Relaxed structures from a DFT study of these cases:
- bis(ethylbenzene)molybdenum adsorbed on β-Si3N4(0001) with 6.0 OH and 6.0 NH per nm²
- the reaction O-H* + Mo(PhEt)2 → O-Mo(PhEt)(PhEt·H)* (Mo(PhEt)2 = bis(ethylbenzene)molybdenum) on β-Si3N4(0001) with 6.0 OH and 6.0 NH per nm²
- the reaction Mo(PhEt)2 → Mo(PhEt)* + PhEt (Mo(PhEt)2 = bis(ethylbenzene)molybdenum) on β-Si3N4(0001) with 6.0 OH and 6.0 NH per nm²
- the reaction N-H* + Mo(PhEt)2 → N-Mo(PhEt)(PhEt·H)* (Mo(PhEt)2 = bis(ethylbenzene)molybdenum) on β-Si3N4(0001) with 6.0 OH and 6.0 NH per nm²

They can include metastable forms and reference structures, such as a clean host or a free molecule. Learned potentials proposed many of the starting structures, and made any amorphous part.

A slab (C16H56MoN60O9Si45), relaxed in r2SCAN+rVV10 with the first 60 atoms held:
187
Lattice="13.1581 0 0 -6.5791 11.3953 0 0 0 30" pbc="T T F"
H 10.907 0.976 6
H 6.859 1.361 6
H 1.971 1.461 6
H 4.328 4.775 6
H 0.28 5.159 6
H 8.55 5.26 6
H -2.251 8.573 6
H 6.859 8.958 6
H 1.971 9.058 6
H 4.546 1.866 6.36
H -0.657 2.727 6.36
H 9.268 3.005 6.359
H -2.033 5.664 6.36
H 5.922 6.525 6.36
H 2.69 6.803 6.359
H 4.546 9.463 6.36
H -0.657 10.323 6.36
H -3.89 10.602 6.359
N 8.772 0 7.197
Si 10.487 0.212 7.197
Si 7.731 1.378 7.197
Si 1.52 2.207 7.197
N -0.203 2.392 7.197
N 4.609 2.426 7.197
N 8.752 2.779 7.197
N 2.193 3.798 7.197
Si 3.908 4.011 7.197
Si 1.152 5.177 7.197
Si 8.099 6.006 7.197
N -1.97 6.225 7.197
N 6.376 6.19 7.197
N 2.173 6.577 7.197
N -4.386 7.597 7.197
Si -2.672 7.809 7.197
Si 7.731 8.975 7.197
Si 1.52 9.804 7.197
N -0.203 9.989 7.197
N 4.609 10.023 7.197
N -4.406 10.375 7.197
N 4.386 0 8.649
N 10.985 1.02 8.649
N 1.97 1.372 8.649
N 6.782 1.406 8.649
Si 5.059 1.591 8.649
Si -1.152 2.42 8.649
Si 9.251 3.586 8.649
N -2.193 3.798 8.649
N 4.406 4.818 8.649
N 0.203 5.205 8.649
N 8.549 5.171 8.649
Si -1.52 5.39 8.649
Si 5.427 6.218 8.649
Si 2.672 7.384 8.649
N 4.386 7.597 8.649
N -2.173 8.617 8.649
N 1.97 8.969 8.649
N 6.782 9.003 8.649
Si 5.059 9.188 8.649
Si -1.152 10.017 8.649
Si -3.908 11.183 8.649
Si 10.486 0.201 10.097
Si 7.74 1.39 10.095
Si 1.508 2.21 10.093
N -0.219 2.391 10.097
N 4.614 2.411 10.099
N 8.762 2.792 10.098
N 2.194 3.8 10.122
Si 3.914 3.999 10.101
Si 1.16 5.19 10.101
Si 8.083 6.008 10.098
N -1.964 6.206 10.103
N 6.357 6.201 10.101
N 2.192 6.587 10.1
N -4.387 7.598 10.121
Si -2.665 7.793 10.098
Si 7.738 8.987 10.1
Si 1.504 9.805 10.096
N -0.221 9.99 10.1
N 4.615 10.009 10.105
N -4.39 10.385 10.099
N 2.189 11.393 10.108
N 10.971 1.005 11.547
N 1.972 1.38 11.535
N 6.797 1.425 11.542
N 8.524 5.176 11.548
N 1.943 8.967 11.544
Si 5.081 1.589 11.562
Si -1.163 2.398 11.56
Si 9.244 3.604 11.562
N 4.418 4.799 11.552
N 0.223 5.225 11.554
Si -1.498 5.378 11.567
Si 5.415 6.212 11.567
Si 2.666 7.399 11.566
N -2.165 8.59 11.551
N 6.801 9.036 11.556
Si 5.079 9.201 11.578
Si -1.161 9.997 11.565
Si -3.901 11.2 11.554
N 10.964 3.794 11.659
N 4.388 7.609 11.677
N -2.185 11.393 11.665
N -0.138 2.391 12.92
Si 10.457 0.245 13.017
Si 7.73 1.356 13.004
Si 1.545 2.227 12.991
N 4.58 2.449 12.968
N 8.745 2.738 12.965
Si 3.902 4.023 13.023
Si 1.146 5.147 13.029
Si 8.12 6.018 13.015
N -2.007 6.238 12.971
N 6.416 6.222 12.971
N 2.178 6.523 12.968
Si -2.682 7.812 13.017
Si 7.736 8.957 13.021
Si 1.535 9.808 13.007
N -0.17 9.998 12.975
N 4.585 10.07 13
N -4.389 10.337 12.977
N -4.381 7.6 13.141
N 2.181 11.386 13.099
N 2.205 3.796 13.162
H 4.134 1.828 13.643
H 9.499 2.666 13.647
H -2.457 5.617 13.643
H 2.942 6.442 13.638
H 6.115 6.937 13.633
H 4.092 9.446 13.642
H -3.606 10.209 13.624
H -0.464 10.718 13.636
H -0.593 2.769 13.741
H 1.963 0.359 14.007
O 2.081 1.31 14.249
H 5.281 5.209 14.24
O 10.816 1.21 14.281
O 6.771 1.298 14.321
H 6.06 1.955 14.299
H 8.437 4.248 14.267
O 4.368 4.887 14.328
O 0.192 5.126 14.348
O 8.641 5.195 14.324
H -0.536 5.764 14.289
H 1.88 8.044 14.263
O -2.233 8.682 14.324
O 6.755 8.903 14.323
H -1.315 8.992 14.259
O 2.08 8.992 14.312
H 6.015 9.528 14.251
H 11.412 0.949 14.997
H -0.025 0.165 15.062
H 4.625 0.12 15.231
H 0.002 2.704 15.643
H 4.651 2.537 15.929
C 0.006 0.523 16.086
C 4.246 0.402 16.207
C 0.081 1.922 16.388
Mo 2.114 1.033 16.649
C 4.263 1.773 16.595
H -2.992 9.781 16.678
H 6.959 9.984 16.944
C -2.971 10.812 16.999
C -6.307 11.039 17.17
H 3.642 4.27 17.326
C 0.414 2.228 17.734
C 3.618 2.197 17.784
H 0.597 3.271 17.972
C 3.663 3.631 18.214
C -3.536 11.22 18.257
C 12.96 0.051 18.504
H 5.814 3.752 18.484
C 3.068 1.177 18.648
C -0.137 1.36 18.799
H 2.761 3.859 18.792
H -4.047 10.498 18.881
H -1.722 3.617 19.078
C 4.903 3.942 19.055
H 5.952 10.714 19.181
H 10.438 2.207 19.429
H 4.91 4.986 19.373
H 2.561 1.472 19.558
C 11.247 2.832 19.812
H 4.935 3.315 19.947
C -0.654 1.99 20.052
H 0.125 2.635 20.48
H 10.909 3.306 20.734
H 12.294 1.212 20.79

A slab (C8H46MoN60O9Si45), relaxed in r2SCAN+rVV10 with the first 60 atoms held:
169
Lattice="13.1581 0 0 -6.5791 11.3953 0 0 0 30" pbc="T T F"
H 10.907 0.976 6
H 6.859 1.361 6
H 1.971 1.461 6
H 4.328 4.775 6
H 0.28 5.159 6
H 8.55 5.26 6
H -2.251 8.573 6
H 6.859 8.958 6
H 1.971 9.058 6
H 4.546 1.866 6.36
H -0.657 2.727 6.36
H 9.269 3.005 6.359
H -2.033 5.664 6.36
H 5.922 6.525 6.36
H 2.689 6.803 6.359
H 4.546 9.463 6.36
H -0.657 10.323 6.36
H -3.89 10.602 6.359
N 8.772 0 7.197
Si 10.487 0.212 7.197
Si 7.731 1.379 7.197
Si 1.52 2.207 7.197
N -0.203 2.392 7.197
N 4.609 2.426 7.197
N 8.752 2.779 7.197
N 2.193 3.798 7.197
Si 3.908 4.011 7.197
Si 1.152 5.177 7.197
Si 8.099 6.006 7.197
N -1.97 6.225 7.197
N 6.376 6.191 7.197
N 2.173 6.577 7.197
N -4.386 7.597 7.197
Si -2.672 7.809 7.197
Si 7.731 8.975 7.197
Si 1.52 9.804 7.197
N -0.203 9.989 7.197
N 4.609 10.023 7.197
N -4.406 10.375 7.197
N 4.386 0 8.649
N 10.985 1.02 8.649
N 1.97 1.372 8.649
N 6.783 1.406 8.649
Si 5.059 1.591 8.649
Si -1.152 2.42 8.649
Si 9.251 3.586 8.649
N -2.193 3.799 8.649
N 4.406 4.818 8.649
N 0.203 5.205 8.649
N 8.549 5.171 8.649
Si -1.52 5.389 8.649
Si 5.427 6.218 8.649
Si 2.672 7.384 8.649
N 4.386 7.597 8.649
N -2.173 8.617 8.649
N 1.97 8.969 8.649
N 6.782 9.003 8.649
Si 5.059 9.188 8.649
Si -1.152 10.017 8.649
Si -3.908 11.183 8.649
N 8.773 0 10.12
Si 10.492 0.2 10.099
Si 7.741 1.392 10.098
Si 1.506 2.209 10.099
N -0.222 2.395 10.103
N 4.618 2.413 10.098
N 8.769 2.791 10.101
N 2.192 3.8 10.115
Si 3.912 3.997 10.097
Si 1.159 5.188 10.097
Si 8.084 6.006 10.101
N -1.97 6.204 10.098
N 6.357 6.194 10.101
N 2.183 6.59 10.099
N -4.386 7.596 10.126
Si -2.663 7.795 10.102
Si 7.743 8.989 10.095
Si 1.503 9.806 10.097
N -0.221 9.992 10.1
N 4.61 10.004 10.098
N -4.393 10.389 10.098
N 1.949 1.38 11.546
N 4.413 4.791 11.549
N 0.215 5.226 11.546
N 1.943 8.974 11.549
N 6.794 9.017 11.544
N 4.396 0.008 11.648
N 11.004 0.984 11.556
N 6.806 1.432 11.55
Si 5.085 1.591 11.561
Si -1.159 2.4 11.572
Si 9.245 3.602 11.567
N 8.516 5.172 11.556
Si -1.506 5.384 11.563
Si 5.411 6.199 11.563
Si 2.657 7.4 11.563
N -2.158 8.585 11.554
Si 5.073 9.173 11.55
Si -1.169 10.001 11.564
Si -3.904 11.208 11.561
N 10.967 3.792 11.666
N 4.38 7.591 11.659
N -4.351 10.288 12.921
Si 10.474 0.214 13.021
Si 7.735 1.354 13.017
Si 1.541 2.203 13.022
N -0.166 2.407 12.986
N 4.571 2.444 12.97
N 8.764 2.727 12.972
Si 3.883 4.016 13.013
Si 1.146 5.156 13.012
Si 8.11 6.01 13.027
N -2.029 6.239 12.962
N 6.407 6.221 12.97
N 2.17 6.533 12.97
Si -2.693 7.825 13.029
Si 7.755 8.966 12.99
Si 1.529 9.812 13.015
N -0.17 10.017 12.969
N 4.563 10.015 12.978
N 2.186 3.799 13.129
N 2.198 11.388 13.141
N 8.76 7.591 13.173
H 4.094 1.815 13.618
H 9.531 2.642 13.638
H -0.468 3.128 13.641
H -2.476 5.617 13.635
H 2.938 6.442 13.635
H 4.032 9.401 13.599
H -0.484 10.717 13.641
H 6.073 6.893 13.658
H -3.71 10.383 13.712
H 5.9 9.586 13.976
O 2.125 1.307 14.233
H 6.02 1.943 14.244
O 10.928 1.067 14.334
O 6.755 1.313 14.32
H 11.845 1.383 14.291
H 8.434 4.224 14.255
O 4.327 4.883 14.325
O 0.167 5.11 14.317
H 5.256 5.154 14.294
O 8.619 5.174 14.331
H -0.554 5.756 14.263
H 1.863 8.035 14.256
O -2.204 8.648 14.344
H -1.29 8.961 14.266
O 2.061 8.983 14.316
O 6.741 9.149 14.282
H 1.914 1.254 15.274
Mo -5.46 10.859 15.635
H 4.4 10.164 15.898
H -2.669 11.044 16.639
H 4.841 8.652 16.708
H -3.701 8.76 16.716
C 4.409 9.644 16.858
C -3.709 10.928 16.927
C -4.293 9.626 16.986
C 2.071 0.682 17.209
H 2.515 1.675 17.223
H 3.371 9.514 17.17
H 7.044 8.494 17.29
C 7.494 9.48 17.337
C 0.683 0.512 17.507
H 0.056 1.389 17.641
C 6.666 10.611 17.568
C 5.198 10.459 17.879
H 11.334 0.061 17.952
H 5.094 10.002 18.87

A slab (C8H46MoN60O9Si45), relaxed in r2SCAN+rVV10 with the first 60 atoms held:
169
Lattice="13.1581 0 0 -6.5791 11.3953 0 0 0 30" pbc="T T F"
H 10.907 0.976 6
H 6.859 1.361 6
H 1.971 1.461 6
H 4.328 4.775 6
H 0.28 5.159 6
H 8.55 5.26 6
H -2.251 8.573 6
H 6.859 8.958 6
H 1.971 9.058 6
H 4.546 1.866 6.36
H -0.657 2.727 6.36
H 9.269 3.005 6.359
H -2.033 5.664 6.36
H 5.922 6.525 6.36
H 2.689 6.803 6.359
H 4.546 9.463 6.36
H -0.657 10.323 6.36
H -3.89 10.602 6.359
N 8.772 0 7.197
Si 10.487 0.212 7.197
Si 7.731 1.379 7.197
Si 1.52 2.207 7.197
N -0.203 2.392 7.197
N 4.609 2.426 7.197
N 8.752 2.779 7.197
N 2.193 3.798 7.197
Si 3.908 4.011 7.197
Si 1.152 5.177 7.197
Si 8.099 6.006 7.197
N -1.97 6.225 7.197
N 6.376 6.191 7.197
N 2.173 6.577 7.197
N -4.386 7.597 7.197
Si -2.672 7.809 7.197
Si 7.731 8.975 7.197
Si 1.52 9.804 7.197
N -0.203 9.989 7.197
N 4.609 10.023 7.197
N -4.406 10.375 7.197
N 4.386 0 8.649
N 10.985 1.02 8.649
N 1.97 1.372 8.649
N 6.783 1.406 8.649
Si 5.059 1.591 8.649
Si -1.152 2.42 8.649
Si 9.251 3.586 8.649
N -2.193 3.799 8.649
N 4.406 4.818 8.649
N 0.203 5.205 8.649
N 8.549 5.171 8.649
Si -1.52 5.389 8.649
Si 5.427 6.218 8.649
Si 2.672 7.384 8.649
N 4.386 7.597 8.649
N -2.173 8.617 8.649
N 1.97 8.969 8.649
N 6.782 9.003 8.649
Si 5.059 9.188 8.649
Si -1.152 10.017 8.649
Si -3.908 11.183 8.649
Si 10.486 0.201 10.098
Si 7.742 1.392 10.096
Si 1.509 2.212 10.097
N -0.219 2.39 10.101
N 4.621 2.415 10.098
N 8.765 2.794 10.101
N 2.193 3.802 10.118
Si 3.913 3.998 10.098
Si 1.157 5.189 10.101
Si 8.084 6.007 10.102
N -1.968 6.203 10.1
N 6.357 6.197 10.102
N 2.185 6.588 10.098
N -4.386 7.597 10.128
Si -2.662 7.793 10.102
Si 7.741 8.988 10.096
Si 1.503 9.804 10.096
N -0.22 9.987 10.099
N 4.609 10.005 10.101
N -4.393 10.388 10.093
N 2.189 11.393 10.112
N 1.982 1.388 11.541
N 1.944 8.969 11.547
Si -3.888 11.211 11.542
N 4.408 0.007 11.641
N 10.982 0.991 11.551
N 6.81 1.435 11.55
Si 5.091 1.592 11.558
Si -1.164 2.396 11.567
Si 9.245 3.605 11.567
N 4.417 4.79 11.553
N 0.216 5.225 11.551
N 8.513 5.176 11.559
Si -1.505 5.381 11.568
Si 5.409 6.202 11.564
Si 2.656 7.394 11.564
N -2.159 8.585 11.553
N 6.794 9.026 11.551
Si 5.07 9.18 11.557
Si -1.163 9.997 11.563
N 10.963 3.793 11.66
N 4.379 7.595 11.665
N -0.144 2.39 12.931
N -4.338 10.305 12.902
Si 10.481 0.227 13.028
Si 7.742 1.352 13.014
Si 1.535 2.197 13.007
N 4.577 2.44 12.971
N 8.765 2.73 12.976
Si 3.888 4.013 13.018
Si 1.14 5.135 13.024
Si 8.11 6.021 13.027
N -2.031 6.244 12.964
N 6.406 6.23 12.972
N 2.172 6.516 12.965
Si -2.696 7.828 13.028
Si 7.762 8.993 12.991
Si 1.531 9.81 13.01
N -0.169 10.011 12.971
N 4.574 10.023 12.996
N 2.196 3.785 13.148
N 2.198 11.384 13.122
N 8.754 7.606 13.177
H 4.126 1.809 13.633
H 9.533 2.656 13.644
H -2.463 5.621 13.645
H 2.938 6.431 13.632
H 4.024 9.413 13.606
H -0.478 10.718 13.637
H 6.068 6.901 13.657
H -3.705 10.42 13.687
H -0.591 2.753 13.765
H 5.904 9.606 13.992
H 8.436 4.232 14.245
H 1.869 8.028 14.236
O 10.916 1.12 14.31
O 2.026 1.288 14.286
O 6.764 1.307 14.321
H 6.042 1.952 14.254
O 4.346 4.875 14.329
O 0.185 5.125 14.343
H 5.272 5.156 14.277
O 8.613 5.183 14.332
H -0.535 5.77 14.288
O -2.223 8.664 14.345
H -1.306 8.97 14.277
O 2.067 8.976 14.308
O 6.778 9.228 14.301
H 11.695 0.842 14.872
H 1.617 1.495 15.203
Mo -5.938 11.114 15.676
H 3.584 11.06 16.231
H 4.122 9.402 16.454
H 11.673 1.588 16.776
C 4.121 10.397 16.915
C 12.455 0.866 16.997
C 5.539 10.869 17.085
C 0.628 1.323 17.221
H 0.857 2.383 17.176
H 6.342 8.888 17.429
C 6.563 9.95 17.429
C 1.647 0.373 17.514
H 2.676 0.697 17.619
C -5.258 10.386 17.616
H -4.469 9.657 17.765
H 2.345 10.001 18.105
C 3.374 10.336 18.248
H 3.35 11.319 18.721
H 3.866 9.648 18.939

A slab (C16H56MoN60O9Si45), relaxed in r2SCAN+rVV10 with the first 60 atoms held:
187
Lattice="13.1581 0 0 -6.5791 11.3953 0 0 0 30" pbc="T T F"
H 10.907 0.976 6
H 6.859 1.361 6
H 1.971 1.461 6
H 4.328 4.775 6
H 0.28 5.159 6
H 8.55 5.26 6
H -2.251 8.573 6
H 6.859 8.958 6
H 1.971 9.058 6
H 4.546 1.866 6.36
H -0.657 2.727 6.36
H 9.268 3.005 6.359
H -2.033 5.664 6.36
H 5.922 6.525 6.36
H 2.69 6.803 6.359
H 4.546 9.463 6.36
H -0.657 10.323 6.36
H -3.89 10.602 6.359
N 8.772 0 7.197
Si 10.487 0.212 7.197
Si 7.731 1.378 7.197
Si 1.52 2.207 7.197
N -0.203 2.392 7.197
N 4.609 2.426 7.197
N 8.752 2.779 7.197
N 2.193 3.798 7.197
Si 3.908 4.011 7.197
Si 1.152 5.177 7.197
Si 8.099 6.006 7.197
N -1.97 6.225 7.197
N 6.376 6.19 7.197
N 2.173 6.577 7.197
N -4.386 7.597 7.197
Si -2.672 7.809 7.197
Si 7.731 8.975 7.197
Si 1.52 9.804 7.197
N -0.203 9.989 7.197
N 4.609 10.023 7.197
N -4.406 10.375 7.197
N 4.386 0 8.649
N 10.985 1.02 8.649
N 1.97 1.372 8.649
N 6.782 1.406 8.649
Si 5.059 1.591 8.649
Si -1.152 2.42 8.649
Si 9.251 3.586 8.649
N -2.193 3.798 8.649
N 4.406 4.818 8.649
N 0.203 5.205 8.649
N 8.549 5.171 8.649
Si -1.52 5.39 8.649
Si 5.427 6.218 8.649
Si 2.672 7.384 8.649
N 4.386 7.597 8.649
N -2.173 8.617 8.649
N 1.97 8.969 8.649
N 6.782 9.003 8.649
Si 5.059 9.188 8.649
Si -1.152 10.017 8.649
Si -3.908 11.183 8.649
N 8.77 0 10.123
Si 10.492 0.194 10.091
Si 7.738 1.392 10.096
Si 1.516 2.205 10.126
N -0.213 2.394 10.094
N 4.615 2.414 10.095
N 8.765 2.791 10.097
N 2.195 3.801 10.124
Si 3.913 4 10.099
Si 1.161 5.187 10.096
Si 8.082 6.009 10.097
N -1.967 6.211 10.094
N 6.356 6.188 10.1
N 2.184 6.59 10.098
N -4.386 7.596 10.118
Si -2.668 7.799 10.101
Si 7.736 8.985 10.1
Si 1.5 9.806 10.097
N -0.224 9.993 10.102
N 4.612 10.002 10.099
N -4.398 10.39 10.107
N 11.001 0.989 11.537
N 6.798 1.437 11.548
Si -1.158 2.402 11.546
N 0.217 5.232 11.546
N 8.519 5.175 11.55
Si -1.505 5.383 11.55
N 1.939 8.973 11.55
N 6.791 8.97 11.543
N 4.38 0.008 11.642
N 1.949 1.398 11.6
Si 5.071 1.588 11.556
Si 9.249 3.608 11.554
N -2.189 3.794 11.643
N 4.411 4.793 11.556
Si 5.413 6.202 11.563
Si 2.663 7.404 11.559
N -2.171 8.596 11.557
Si 5.082 9.173 11.557
Si -1.179 10.011 11.562
Si -3.932 11.211 11.578
N 4.38 7.592 11.663
N -2.038 6.226 12.948
Si 10.469 0.216 12.995
Si 7.741 1.368 13.005
N -0.187 2.438 12.972
N 4.555 2.44 12.968
N 8.777 2.735 12.96
Si 3.871 4.017 13.018
Si 1.153 5.162 13.008
Si 8.116 6.023 13.015
N 6.408 6.217 12.976
N 2.182 6.536 12.969
Si -2.687 7.823 13.029
Si 7.734 8.975 13.017
Si 1.528 9.817 13.012
N -0.173 10.026 12.964
N 4.566 10.034 12.964
N -4.463 10.362 12.952
N 8.773 0 13.149
Si 1.529 2.177 13.133
N 2.176 3.801 13.171
N -4.388 7.606 13.158
H -0.491 3.234 13.53
H 4.037 1.817 13.59
H 9.556 2.627 13.609
H -2.51 5.604 13.603
H 2.964 6.431 13.616
H 6.111 6.95 13.62
H 4.094 9.412 13.619
H -0.487 10.729 13.633
H -4.489 10.99 13.764
H 11.846 1.503 14.04
H 5.999 1.961 14.146
H 8.459 4.226 14.208
H 5.273 5.209 14.195
H -0.599 5.797 14.152
H 1.871 8.025 14.206
H -1.24 8.944 14.206
H 6.031 9.591 14.228
O 10.965 1.118 14.262
O 6.763 1.374 14.306
O 4.365 4.878 14.321
O 0.146 5.182 14.3
O 8.631 5.177 14.316
O 6.755 8.949 14.331
O 2.041 8.977 14.317
H 4.197 0.101 14.414
O 1.974 1.353 14.425
O -2.124 8.569 14.358
H -0.044 3.132 15.334
C 4.34 0.019 15.492
H -3.877 9.887 15.504
H -1.283 10.888 15.647
H 4.705 2.254 15.665
H 12.164 0.927 16.031
C -3.408 10.676 16.076
C 4.319 1.368 16.154
C 0.224 2.712 16.287
Mo 2.025 1.29 16.685
C -0.28 1.442 16.655
H 1.574 4.358 16.689
C 1.195 3.404 17.025
H -2.967 8.019 17.289
C -3.611 10.666 17.45
C 4.148 1.438 17.532
H -5.151 9.202 17.513
H 5.815 10.344 17.606
C 0.091 0.872 17.894
H 10.521 0.524 18.145
H 4.425 2.323 18.091
C -4.298 9.515 18.119
C 3.484 0.37 18.198
C 1.603 2.818 18.256
C -3.323 8.343 18.268
C 5.926 11.075 18.412
C 0.977 1.627 18.709
H -3.808 7.497 18.756
C 11.124 0.081 18.938
H 2.329 3.319 18.883
H -2.454 8.63 18.865
H -4.676 9.814 19.1
H 6.496 10.594 19.208
H 3.35 0.396 19.27
H 4.013 10.607 19.327
H 11.213 0.815 19.742
H 1.287 1.198 19.655

A slab (C16H56MoN60O9Si45), relaxed in r2SCAN+rVV10 with the first 60 atoms held:
187
Lattice="13.1581 0 0 -6.5791 11.3953 0 0 0 30" pbc="T T F"
H 10.907 0.976 6
H 6.859 1.361 6
H 1.971 1.461 6
H 4.328 4.775 6
H 0.28 5.159 6
H 8.55 5.26 6
H -2.251 8.573 6
H 6.859 8.958 6
H 1.971 9.058 6
H 4.546 1.866 6.36
H -0.657 2.727 6.36
H 9.268 3.005 6.359
H -2.033 5.664 6.36
H 5.922 6.525 6.36
H 2.69 6.803 6.359
H 4.546 9.463 6.36
H -0.657 10.323 6.36
H -3.89 10.602 6.359
N 8.772 0 7.197
Si 10.487 0.212 7.197
Si 7.731 1.378 7.197
Si 1.52 2.207 7.197
N -0.203 2.392 7.197
N 4.609 2.426 7.197
N 8.752 2.779 7.197
N 2.193 3.798 7.197
Si 3.908 4.011 7.197
Si 1.152 5.177 7.197
Si 8.099 6.006 7.197
N -1.97 6.225 7.197
N 6.376 6.19 7.197
N 2.173 6.577 7.197
N -4.386 7.597 7.197
Si -2.672 7.809 7.197
Si 7.731 8.975 7.197
Si 1.52 9.804 7.197
N -0.203 9.989 7.197
N 4.609 10.023 7.197
N -4.406 10.375 7.197
N 4.386 0 8.649
N 10.985 1.02 8.649
N 1.97 1.372 8.649
N 6.782 1.406 8.649
Si 5.059 1.591 8.649
Si -1.152 2.42 8.649
Si 9.251 3.586 8.649
N -2.193 3.798 8.649
N 4.406 4.818 8.649
N 0.203 5.205 8.649
N 8.549 5.171 8.649
Si -1.52 5.39 8.649
Si 5.427 6.218 8.649
Si 2.672 7.384 8.649
N 4.386 7.597 8.649
N -2.173 8.617 8.649
N 1.97 8.969 8.649
N 6.782 9.003 8.649
Si 5.059 9.188 8.649
Si -1.152 10.017 8.649
Si -3.908 11.183 8.649
Si 10.488 0.203 10.095
Si 7.738 1.388 10.097
Si 1.502 2.214 10.099
N -0.224 2.39 10.099
N 4.605 2.406 10.093
N 8.76 2.792 10.101
N 2.195 3.799 10.131
Si 3.911 3.998 10.094
Si 1.161 5.205 10.111
Si 8.081 6.007 10.098
N -1.97 6.203 10.102
N 6.36 6.199 10.099
N 2.186 6.598 10.097
N 8.77 7.596 10.126
Si -2.665 7.789 10.096
Si 7.737 8.986 10.095
Si 1.512 9.79 10.113
N -0.22 9.988 10.102
N 4.616 10.018 10.092
N -4.396 10.386 10.098
N 2.189 11.393 10.128
N 10.991 0.999 11.55
N 6.79 1.44 11.548
Si 5.067 1.582 11.547
N 4.45 4.775 11.549
Si 5.393 6.224 11.545
N 6.795 9.032 11.548
Si 5.063 9.181 11.544
N 1.928 1.371 11.555
Si -1.169 2.414 11.56
Si 9.238 3.608 11.561
N 0.213 5.175 11.551
N 8.496 5.172 11.56
Si -1.486 5.376 11.562
Si 2.643 7.351 11.641
N 4.387 7.608 11.621
N -2.174 8.587 11.552
N 1.95 8.973 11.577
Si -1.173 9.996 11.555
Si -3.919 11.203 11.554
N -2.2 11.391 11.65
N 10.952 3.798 11.661
Si 10.457 0.227 13.009
Si 7.719 1.377 13.012
Si 1.515 2.215 13.022
N -0.188 2.426 12.982
N 4.532 2.421 12.956
N 8.754 2.748 12.979
Si 3.862 4.015 12.985
Si 1.21 5.232 13.021
Si 8.096 6.012 13.025
N -2.027 6.234 12.961
N 6.37 6.227 12.998
N 2.258 6.482 12.976
Si -2.699 7.804 13.013
Si 7.728 8.965 13.006
Si 1.514 9.819 13.011
N -0.191 10.034 12.972
N 4.551 10.038 12.963
N -4.388 10.326 12.969
N 8.755 0.02 13.151
N 2.189 3.781 13.199
N 8.752 7.593 13.162
H 4.016 1.793 13.572
H 9.544 2.622 13.613
H -0.45 3.207 13.589
H -2.452 5.605 13.64
H 6.119 7.037 13.57
H 4.04 9.406 13.58
H -3.6 10.206 13.606
H -0.495 10.772 13.606
H 5.413 5.294 13.935
H 1.857 0.374 14.147
H 5.941 1.959 14.105
H 5.961 9.558 14.119
H 11.831 1.452 14.177
H 8.449 4.203 14.176
H -1.313 9 14.186
O 10.934 1.09 14.314
O 2.011 1.325 14.308
O 6.707 1.38 14.302
O 4.601 4.777 14.28
O 0.189 5.11 14.322
O 8.577 5.158 14.33
H -0.5 5.789 14.275
O -2.224 8.677 14.313
O 2.004 9.009 14.342
O 6.715 8.957 14.292
H 4.029 7.674 14.686
H 2.032 9.533 15.151
H 2.189 6.403 15.421
C 4.054 7.499 15.77
H 4.926 6.746 15.89
H 2.787 2.277 16.202
Mo 3.837 5.121 16.233
C 2.749 6.901 16.246
H 5.274 2.41 16.325
H 5.482 9.076 16.377
C 4.482 8.697 16.546
H 7.253 3.808 16.675
H 0.267 10.502 16.675
C 3.271 3.046 16.788
C 4.673 3.083 16.937
H 8.234 0.101 17.126
C 1.886 7.688 17.081
H 0.869 7.335 17.228
C 3.64 9.321 17.387
H 1.402 3.953 17.494
C 2.482 4 17.536
C 5.343 4.181 17.532
C 0.834 10.894 17.523
C 6.842 4.258 17.584
H 7.15 5.307 17.575
C 2.286 8.86 17.635
H 3.97 10.224 17.893
H 6.752 0.161 18.086
C 4.526 5.103 18.305
C 3.137 4.889 18.419
C 1.35 9.747 18.401
H 7.131 2.5 18.823
C 7.414 3.554 18.815
H 8.503 3.613 18.828
H 0.505 9.162 18.771
H 5.011 5.896 18.861
H 2.545 5.624 18.953
H 1.863 10.163 19.275
H 7.037 4.007 19.735
